DFT results

Ba3In2O6 in I4/mmm by BSE on r²SCAN => linear dichroism in O K-edge XAS 1.09 Mb, redshift of the first oxygen K-edge peak from the conduction band onset by the Bethe-Salpeter equation -0.4 eV
YIn2Sn in P4/mmm by r2SCAN => average volume per atom 25.1 Å3/atom
Sr3Ta2O7 in I4/mmm by r²SCAN, for the best-conducting or the mean polarisation => first plasmon energy Ep (best-conducting or mean polarisation) 2.25 eV
SnNb2O6 in C2/c, window: 770 1250 by HSE06 => strongest IR peak position (770–1250 cm⁻¹, HSE06) 884 1/cm, IIR (strongest line within 770–1250 cm⁻¹, HSE06) 312 km/mol per formula unit, ΣI_IR/V (770–1250 cm⁻¹, HSE06) 2.67 km/mol per Å³, integrated intensity of the most intense infrared peak in the 770–1250 cm⁻¹ range as a percentage of the full-spectrum total (HSE06) 2 %, highest zone-centre vibrational wavenumber from HSE06, excluding the LO shift 919 1/cm